Computed values

Co-Au-Cu-Sn compound CoAu2CuSn4 (space group No. 10) | HISS | DOS near EF (about ±0.4 eV) 0.317 states/eV per atom
ordered HfS1.5Se0.5 (space group No. 164), atomically thin sheet, 2 layers | optB86b-vdW | ionization potential (IP) 6.20 eV
ordered Sn0.5Ge0.5SSe (space group No. 11), atomically thin sheet, 3 layers | rev-vdW-DF2 (remark: doubtful) | ionization potential (IP) 6.22 eV
MnPtNi2N (space group P4/mmm) | r²SCAN | cell length a 3.808 Å | length of lattice vector c 7.753 Å
ordered BaLaSb0.75As0.25 (space group No. 38) | WC (remark: doubtful: it includes the strain energy of another functional's geometry) | ΔHf -0.90 eV atom⁻¹
Sc2Zr3Ni2 (space group C2/m), (110) surface, 9.3 Å film | HSE06 (remark: doubtful: it includes the strain energy of another functional's geometry) | surface energy per unit area 1.70 J/m²
scandium nickel gallium germanide (Sc3NiGa3Ge2) (space group No. 157) | r2SCAN-L | DOS near EF (about ±0.4 eV) 0.488 states/eV per atom
La-Y-Ag-Zn compound LaYAgZn (space group No. 216), (110) facet, 10.3 Å film | LDA | electron work function 3.36 eV
AgSbO3 (space group No. 12) | PBEsol | calculated energy of the lowest unoccupied state relative to the highest occupied state 0.050 eV
EuGa (space group C2/m), (001) surface, 10.5 Å film | HSE06 | electron work function 2.77 eV
Ti-Ag compound Ti3Ag4 (space group No. 139), neutral silver vacancy (next to 8 Ag and 6 Ti), 35-atom cell | PBEsol | DOS near EF (about ±0.4 eV) 0.699 states/eV per atom | spin polarisation of the electronic states near the Fermi level 6.96 % | net magnetic moment of the simulation cell (spin only) 3.068 Bohr magnetons | maximum site-projected spin moment 0.550 Bohr magnetons
manganese palladium sulfide (MnPdS2) (space group No. 166), (11-20) facet, 9.3 Å film | PBEsol | net spin moment 0.51 Bohr magnetons per atom
MgBe5NiO8 (space group Immm) | HSE12 | maximum zone-centre vibrational frequency of the computational cell 875.1 cm⁻¹
epsilon-InSe (space group P-6m2), Pd substituting for Se (site 1 of 2), 1 in 16 | PBEsol+DMFT | largest lasting magnetic moment of any d shell in the paramagnetic regime 0.000 Bohr magnetons | largest instantaneous d-shell magnetic moment 0.574 Bohr magnetons
Nb-Al compound Nb5Al3, (101)-oriented film, about 11 Å thick, with Ta for the outermost Nb | PBEsol | DOS near EF (about ±0.2 eV) 0.902 states/eV per atom
Mo-Ru-Ni compound Mo2RuNi (space group No. 139) | PET-OMat-S (machine-learned potential) | stiffness matrix element C44 155.6 GPa | Poisson's ratio (Voigt–Reuss–Hill average) 0.305 | longitudinal acoustic velocity (polycrystalline average) 6.232 km/s | polycrystalline shear wave velocity 3.300 km/s | Debye characteristic temperature from elastic data 456.1 K